Formula & Space group & Theory & Remark & E$_{form}$ [eV atom⁻¹] \\
\hline
magnesium cadmium rhodium nitride MgCdRh$_{2}$N$_{2}$ & P4/mmm & RPA@r2SCAN & doubtful: it includes the strain energy of another functional's geometry & 0.14 \\